Relaxed structures from a DFT study of one N atom on free-standing graphene with a six-atom hole (one ring)

They can include metastable forms, forms that only their symmetry keeps from distorting, and reference structures, such as a clean host or a free molecule. Many lattices were held, and may come from another functional. Learned potentials proposed many of the starting structures, and made any amorphous part.

A sheet (66 C and 1 N atoms), relaxed in r2SCAN+rVV10:
67
Lattice="14.7365 0 0 -7.3683 12.7622 0 0 0 14" pbc="T T F"
N 1.633 0.006 0.026
C 3.812 0.693 0.011
C 6.196 0.707 0.006
C 8.613 0.714 0.012
C 11.058 0.718 0.021
C 2.475 1.141 0.019
C 4.979 1.418 0.008
C 7.399 1.427 0.009
C 9.822 1.436 0.017
C 12.188 1.486 0.026
C 2.383 2.629 0.019
C 4.908 2.821 0.01
C 7.363 2.85 0.012
C -0.087 2.891 0.026
C 9.799 2.858 0.02
C 12.225 2.866 0.027
C 1.175 3.429 0.023
C 3.615 3.423 0.015
C 6.122 3.547 0.012
C -1.284 3.568 0.027
C 8.571 3.57 0.017
C 11.004 3.585 0.025
C 1.185 4.891 0.022
C 3.624 4.872 0.017
C -1.281 4.991 0.026
C 6.113 4.962 0.017
C 8.564 4.996 0.021
C 11.005 5.013 0.026
C -0.033 5.642 0.023
C 2.408 5.603 0.019
C 4.853 5.616 0.017
C -2.512 5.72 0.026
C 7.335 5.692 0.02
C 9.78 5.728 0.024
C 2.413 7.035 0.019
C 4.858 7.042 0.02
C -2.515 7.147 0.024
C -0.033 7.071 0.021
C 7.335 7.121 0.024
C 9.777 7.16 0.025
C 3.633 7.749 0.02
C -1.259 7.802 0.02
C 1.192 7.767 0.018
C 6.085 7.77 0.024
C -3.747 7.891 0.024
C 8.551 7.873 0.026
C -1.247 9.216 0.016
C 1.2 9.192 0.015
C 3.633 9.177 0.02
C 6.083 9.194 0.027
C -3.754 9.341 0.022
C 8.542 9.335 0.028
C -2.465 9.942 0.016
C -0.009 9.912 0.013
C 2.428 9.904 0.016
C 4.852 9.896 0.025
C 7.275 9.872 0.029
C -4.992 10.137 0.025
C -2.391 11.346 0.011
C 0.03 11.336 0.009
C 2.453 11.325 0.016
C 4.817 11.272 0.025
C -4.894 11.625 0.022
C 1.243 12.048 0.011
C 3.687 12.042 0.02
C -3.558 12.072 0.013
C -1.174 12.056 0.007
